compound	case	theory	shortest F-Al contact [Å]	shortest F-Ru contact [Å]	QTAIM (Bader) atomic charge of the F solute [e]	dilation normal to the GB plane relative to the clean GB [Å]
Σ9 (221)[1-10] symmetric tilt grain boundary in CsCl-type RuAl doped with interstitial fluorine	3.75 solute atoms per nm²	DFT-r2SCAN	1.80	2.42	-0.92	0.27